Calculated properties

monoclinic Zn5Mn2 (C2/c, No. 15) was studied in DFT-PBEsol (remark: not the ground state; without LO-TO splitting), where its highest-frequency Γ mode without LO–TO splitting equals 248 cm^-1.

tetragonal Ni2Ru4Lu5Y (I4/mmm, No. 139) was studied in PET-OMat-S (machine-learned potential), where its bulk modulus K equals 111 GPa.

Neutral magnesium on the titanium site (MgTi) in tetragonal Ti4MgO8 (I-4m2, No. 119) (26-atom cell) was studied in DFT-r2SCAN, where its density of states N(E) averaged over approximately E_F ± 0.4 eV equals 0.283 states/eV per atom.

Within DFT-r2SCAN, Zr substituting for Sc in ScAg3Zn2 (P63/mmc) (1 in 6) is found to have a density of states N(E) averaged over approximately E_F ± 0.4 eV of 0.494 states/eV per atom.

cubic AlAg2Y (Fm-3m, No. 225) was studied in DFT-PBEsol, where its formation energy equals -0.37 eV/atom.

trigonal Ga2PtMg6 (P31m, No. 157) was studied in optPBE-vdW, where its density of states N(E) averaged over approximately E_F ± 0.4 eV equals 0.352 states/eV per atom.

rhombohedral CaSb7Te6 (R3m, No. 160) (far pair) was studied in DFT-PBEsol, where its pair association energy (negative favors association) equals 1.791 eV.

Within PET-OMat-S (machine-learned potential), monoclinic BiPt16Sb (C2/m, No. 12) is found to have a formation energy of -0.05 eV/atom.

orthorhombic PtSnS2Te2 (010) (Imm2, No. 44) (7.8 Å film) was studied in WC, where its E_vac − E_VBM equals 5.10 eV.

Ta3B2 (P4/mbm) was studied in DFT-PBEsol, where its density of states N(E) averaged over approximately E_F ± 0.4 eV equals 0.288 states/eV per atom.

Rh3CuAl4 (Pmmm) was studied in DFT-HSE06, where its density of states N(E) averaged over approximately E_F ± 0.4 eV equals 0.288 states/eV per atom.

Ge substituting for Bi in BiGaO3 (Pmc21) (1 in 6) was studied in DFT-PBEsol, where its substitution energy equals 1.29 eV.

Hf2CSb (R-3m) was studied in DFT-PBEsol, where its elastic constant C13 equals 111.8 GPa, its elastic constant C33 equals 226.4 GPa, its elastic constant C44 equals 52.50 GPa, its ν_H equals 0.353, its polycrystalline longitudinal sound velocity equals 4.214 km/s and its polycrystalline shear wave velocity equals 2.006 km/s.

Within HSE06+D3, a sheet of ZrF4 (Ccce) (3 layers) is found to have a cleavage energy of 0.21 J/m2.

Within r2SCAN+rVV10, orthorhombic Cr5Mn3W4Ge2Si2 (Fmm2, No. 42) is found to have a net magnetic moment μ of 0.68 μ_B/atom.

tetragonal HgRb2GeSe4 (001) (I-42m, No. 121) (10.4 Å film) was studied in DFT-PBEsol, where its E_vac − E_F equals 5.21 eV.